Computed values

Task: estimate the DFT-PBEsol result for GePb2Si2C4Sn [P1] (-1% [001] uniaxial strain).
Answer: E_strained − E_unstrained 1.014 meV per atom and stress along the uniaxial loading direction (positive for tension) -2.024 GPa

Task: estimate the DFT-PBEsol result for In4S4TeSe [Imm2] (+4.5% [010]/[001] shear strain).
Answer: E_strained − E_unstrained 2.366 meV per atom and τ 0.547 GPa

Task: estimate the vdW-DF-C09 result for KRb3Cl4F4 [Amm2] (+1.8% shear strain between [001] and [100]).
Answer: E_strained − E_unstrained 0.107 meV per atom and τ 0.086 GPa

Q: What does DFT (r2SCAN) give for Ga2SeTe2 [Imm2] ((001) plane strained biaxially by +1%)?
A: The E_strained − E_unstrained is 1.232 meV per atom and the mean in-plane normal stress in the tension-positive convention is 0.641 GPa.

Task: estimate the PET-OMAD-S (machine-learned potential) result for delafossite AgAlO2 [R-3m] (-2.25% [1-100] uniaxial strain).
Answer: E_strained − E_unstrained 4.906 meV per atom and stress along the uniaxial loading direction (positive for tension) -6.381 GPa

Task: estimate the DFT (LDA) result for orthorhombic perovskite KNbO3 (+1.12% [001]/[100] shear strain).
Answer: E_strained − E_unstrained 0.464 meV per atom and τ 1.054 GPa

Task: estimate the DFT-PBEsol result for zircon-type LuPO4 (+1.5% [001] uniaxial strain).
Answer: E_strained − E_unstrained 2.413 meV per atom and stress along the uniaxial loading direction (positive for tension) 4.449 GPa

Q: What does DFT-PBEsol give for Be2Al2Si2P5N [P1] (-1.2% [100] uniaxial strain)?
A: The E_strained − E_unstrained is 1.200 meV per atom and the stress along the uniaxial loading direction (positive for tension) is -2.029 GPa.

Task: estimate the DFT-PBEsol result for the scandium gallium aluminum nitride ScGaAlN3 [Imm2] (-0.75% [010] uniaxial strain).
Answer: E_strained − E_unstrained 0.489 meV per atom and stress along the uniaxial loading direction (positive for tension) -2.054 GPa

Q: What does DFT-PBEsol give for gamma-Mg2SiO4 ((110) plane strained biaxially by +3%)?
A: The E_strained − E_unstrained is 19.38 meV per atom and the mean in-plane normal stress in the tension-positive convention is 10.54 GPa.

Task: estimate the DFT (r2SCAN) result for the rubidium cadmium fluoride Rb2CdF4 [I4/mmm] ((001) plane strained biaxially by +0.8%).
Answer: E_strained − E_unstrained 0.647 meV per atom and mean in-plane normal stress in the tension-positive convention 0.658 GPa

Task: estimate the r2SCAN+D3(BJ) result for the magnesium mercury zinc telluride Mg2HgZnTe4 [Pmm2] ((100) plane strained biaxially by +1.6%).
Answer: E_strained − E_unstrained 3.777 meV per atom and mean in-plane normal stress in the tension-positive convention 1.169 GPa